Simulation summary

Q: What does HSE06 give for Ca2MnO3 [Immm]?
A: The calculated bandgap is 0.00 eV.

Q: What does PBE0 give for Fr2KLaI6 (francium potassium lanthanum iodide) [Fm-3m]?
A: The calculated bandgap is 5.12 eV.

Task: estimate the HSE06 result for LiScSTe [P3m1] (on the lattice of LiLuSTe).
Answer: calculated bandgap 2.10 eV

Q: What does TPSSh give for KNbO3 [P4mm]?
A: The calculated bandgap is 2.43 eV.

Q: What does DD-RSH-CAM+SOC give for NaTl4Br3I2 [C2/m]?
A: The calculated bandgap is 3.54 eV.

Task: estimate the evGW@r2SCAN result for KBe4As3 (potassium beryllium arsenide) [P4/mmm].
Answer: calculated bandgap 1.30 eV

Task: estimate the HSE06 result for TaNbCo2Si2 (tantalum niobium cobalt silicide) [P-4m2] (remark: doubtful: the step to a band edge, which was taken from another method's bands, may not hold here).
Answer: calculated bandgap 1.71 eV

Q: What does r2SCAN+D3(BJ)+SOC give for TiPtS2Se2 [P-3m1]?
A: The calculated bandgap is 0.00 eV.

Q: What does GW (G₀W₀@PBEsol) give for CsRbLi2Hg2Se4 [Cmm2]?
A: The calculated bandgap is 3.17 eV.

Task: estimate the HISS result for CsScS2 (cesium scandium sulfide) [P63/mmc] (uniaxial strain ε = -3% along [1-100]).
Answer: calculated bandgap 2.89 eV

Q: What does PBE0 give for CsTlLi2Sn2S4 [Cm] (remark: doubtful: it relaxed to a cell whose proportions differ from the given one's by over 8%)?
A: The calculated bandgap is 2.62 eV.

Q: What does HSE06 give for NbInGa intermetallic [Cmcm]?
A: The calculated bandgap is 0.00 eV.